DFT results

formula  space group  system  functional  remark  ¹³C hyperfine A-tensor eigenvalue closest to zero [MHz]  A(¹³C) principal value (second largest in magnitude) [MHz]  A(¹³C) principal value (largest in magnitude) [MHz]  core polarisation term of the ¹³C isotropic HFCC [MHz]
4H-carborundum  P63mc, no. 186  Be(Si)–Al(Si) pair, 4H polytype, charge 0, spin 1/2, on the hexagonal site of Si and the quasi-cubic site of Si, about Cs symmetry, nucleus: C with 3 Si at 1.86 to 1.87 Å and 1 Be at 2.10 Å, with the most spin, mean of 2 alike  HSE  the ground state is unsure; may be spin-contaminated  9.34  12.6  123  -44.0
diamond (carbon)  -  N(C)–Be(C) pair, charge +1, spin 1, about C3v symmetry, nucleus: C with 4 C at 1.51 to 1.55 Å, 1.51 Å from the atom with the most spin, mean of 6 alike  HSE  -  2.76  -2.85  -4.15  -1.90